Computed values

transition-state theory on r2SCAN+rVV10 gives one Xe atom in Si$_{27}$C$_{18}$O$_{45}$H$_{54}$ model of porous organosilicate glass (SiCOH) with two methyls for every three silicon atoms (one amorphous cell, at the diffusion path's bottleneck, nearest atom 2.52 Å from its center in the gas-free matrix, minimum penetrant–matrix distance Xe–H 3.04 Å) (remark: not checked against measurements; the glass is a bond-switching model; the top is approximate, as no saddle converged; uncertain by an order of magnitude or more; a real film may be far more permeable) a cell-specific log10 permeability (mol/(m s Pa), dilute gas, T = 25 °C) of -12.1, a cell-specific log10 permeability (mol/(m s Pa), dilute gas, T = 200 °C) of -12.7 and a cell-specific log10 permeability (mol/(m s Pa), dilute gas, T = 400 °C) of -13.0.